AM05 predicts that Y substituting for Mg in MgZnO2 (Pmc21) (1 in 8) (remark: doubtful: it includes the strain energy of another functional's geometry) has a substitution energy of -0.59 eV. MACE-MPA-0 (machine-learned potential) predicts that a substitutional bismuth impurity at the tin site in SnGe4Si (P1) (sublattice concentration 1/6) has a substitution energy of 0.51 eV. PBEsol gives a substitutional gallium impurity at the silicon site in B20 rhodium silicide (sublattice concentration 1/16) (remark: doubtful: it includes the strain energy of another functional's geometry) a substitution energy of 0.36 eV. PBEsol predicts that a substitutional nickel impurity at the lithium site (3-fold site) in LiCaSn intermetallic (P-6m2) (sublattice concentration 1/12) has a substitution energy of 1.09 eV. PBE gives a substitutional molybdenum impurity at the zirconium site in ZrTaB4 (zirconium tantalum boride) (P6/mmm) (sublattice concentration 1/4) (remark: doubtful: it includes the strain energy of another functional's geometry) a substitution energy of 2.36 eV. LDA gives a substitutional sulfur impurity at the iodine site in AgO4I (I-42m) (sublattice concentration 1/4) (remark: doubtful: it includes the strain energy of another functional's geometry) a substitution energy of -5.57 eV. PBEsol predicts that a substitutional cadmium impurity at the magnesium site (site 1 of 7) in BaMg14Ga intermetallic (Amm2) (sublattice concentration 1/28) (remark: doubtful: it includes the strain energy of another functional's geometry) has a substitution energy of -0.18 eV. r2SCAN gives a substitutional zinc impurity at the silver site in AgAl5 intermetallic (C2/m) (sublattice concentration 1/6) a substitution energy of 0.15 eV. r2SCAN predicts that a substitutional tantalum impurity at the tungsten site in WMoO6 (tungsten molybdenum oxide) (P4mm) (sublattice concentration 1/4) (remark: doubtful: it includes the strain energy of another functional's geometry) has a substitution energy of -0.51 eV. PET-OMat-S (machine-learned potential) gives a substitutional germanium impurity at the phosphorus site in Al3PAs2 (Imm2) (sublattice concentration 1/5) a substitution energy of 1.99 eV. MACE-MPA-0 (machine-learned potential) predicts that C substituting for N (next to 2 Al and 4 Sc) in AlSc4N5 (I4/m) (1 in 15) has a substitution energy of 3.45 eV. PBEsol gives a substitutional zirconium impurity at the scandium site (site 2 of 2) in scandium aluminate (R3) (sublattice concentration 1/8) (remark: doubtful) a substitution energy of 2.39 eV. PET-OMat-S (machine-learned potential) predicts that Al substituting for Si (site 2 of 3) in Ge7Si3 (Cm) (1 in 9) has a substitution energy of 0.33 eV. PBE+D3(BJ) gives a substitutional tellurium impurity at the selenium site in tantalum diselenide (P6_3/mmc) (sublattice concentration 1/16) a substitution energy of 0.78 eV. MACE-MPA-0 (machine-learned potential) gives a substitutional copper impurity at the cobalt site in skutterudite cobalt triphosphide (sublattice concentration 1/8) a substitution energy of 2.33 eV. revPBE gives a substitutional lead impurity at the indium site (site 2 of 2) in In2Ga3As5 (indium gallium arsenide) (Cm) (sublattice concentration 1/6) (remark: doubtful: it includes the strain energy of another functional's geometry) a substitution energy of 1.11 eV. r2SCAN gives a substitutional aluminum impurity at the silicon site in beta-silicon nitride (sublattice concentration 1/12) (remark: doubtful: it includes the strain energy of another functional's geometry) a substitution energy of 1.42 eV. r2SCAN predicts that a substitutional oxygen impurity at the nitrogen site in Ti3CN2 (P-3m1) (sublattice concentration 1/8) (remark: doubtful: it includes the strain energy of another functional's geometry) has a substitution energy of -1.69 eV. LDA predicts that a substitutional germanium impurity at the indium site (next to 3 As and 1 Sb) in InAlSbAs (P3m1) (sublattice concentration 1/9) (remark: doubtful) has a substitution energy of 1.03 eV. LDA predicts that a substitutional boron impurity at the carbon site (next to 6 Nb) in TiNb3Al2C2 (titanium niobium aluminum carbide) (P3m1) (sublattice concentration 1/8) has a substitution energy of 0.52 eV. PBEsol predicts that a substitutional silicon impurity at the phosphorus site in In3P2As (P-3m1) (sublattice concentration 1/8) has a substitution energy of 0.99 eV. PBEsol+D3(BJ) gives Te substituting for As in Al2AsSb (P-4m2) (1 in 8) (remark: doubtful: it includes the strain energy of another functional's geometry) a substitution energy of 0.89 eV. r²SCAN+D3(BJ)-ATM gives Sb substituting for As in Al3P2As (P3m1) (1 in 4) (remark: doubtful: it includes the strain energy of another functional's geometry) a substitution energy of 1.25 eV. PBE gives Sb substituting for Ti in ZrTiO4 (I-4m2) (1 in 5) a substitution energy of 5.88 eV.